DFT results

| Crystal | Theory | Energy change from the start [eV] |
|---|---|---|
| Si: the Si(001) surface with 1 F, 1 Si and 1 H added, structure b881d2 | PBEsol | -0.60 |
| SiO2: α-quartz with 2 H added, structure 8895ed | PBEsol | -2.62 |
| HfO2 in the polar orthorhombic phase after addition of 1 C and 1 Zr and removal of 1 Hf and 2 O (q = +2, structure 65565a) | PBEsol | -0.07 |
| SiC: 4H-SiC with 1 Al and 2 C added, and 2 Si removed, in charge state −1, structure 5d4767 | PBEsol | -2.80 |
| MgO: MgO with 2 B and 1 N added, and 1 Mg and 1 O removed, in charge state +1, structure 4294b3 | PBEsol | -2.57 |